Simulation summary

* tetragonal HfTi$_3$Sn$_4$O$_{12}$ (I4mm, No. 107): HSE06 theoretical band-gap energy (incl. SOC) 2.48 eV, ρ 5.99 g/cc, energy relative to competing phases 137 meV/atom
* orthorhombic FeSi$_2$, temperature: 600, carriers: holes, doping: 19: r2SCAN's bands with HSE06's correction to the gap (with spin-orbit coupling) theoretical band-gap energy (incl. SOC) 1.60 eV; vs experiment: FeSi2 (orthorhombic β, Cmce): band gap = 0.85 eV (298 K, direct)
* orthorhombic CsZnAuSe$_2$ (Cmme, No. 67), temperature: 900, carriers: electrons, doping: 19: r2SCAN's bands with HSE06's correction to the gap (with spin-orbit coupling) theoretical band-gap energy (incl. SOC) 2.66 eV
* orthorhombic HfSnS$_3$ (Pnma, No. 62), temperature: 300, carriers: holes, doping: 19: r2SCAN's bands with HSE06+D3's correction to the gap (with spin-orbit coupling) theoretical band-gap energy (incl. SOC) 1.40 eV
* monoclinic NaLi$_2$La$_7$Fe$_2$O$_{16}$ (Cm, No. 8): HSE06 theoretical band-gap energy (incl. SOC) 3.24 eV
* tetragonal Tl$_2$AlF$_5$ (P4/mmm, No. 123), gap: HSE06, wavelength: 589, thickness: 500: HSE06 (with r2SCAN's spin-orbit coupling added) theoretical band-gap energy (incl. SOC) 4.68 eV, theoretical lowest direct gap minus fundamental gap (SOC included) 0.08 eV
* orthorhombic Bi$_{24}$Nb$_2$O$_{41}$ (P222, No. 16): HSE06 theoretical band-gap energy (incl. SOC) 2.39 eV
* ScVO2(SeO3)2 (P21/c), temperature: 900, carriers: electrons, doping: 19: r2SCAN's bands with HSE06's correction to the gap (with spin-orbit coupling) theoretical band-gap energy (incl. SOC) 4.06 eV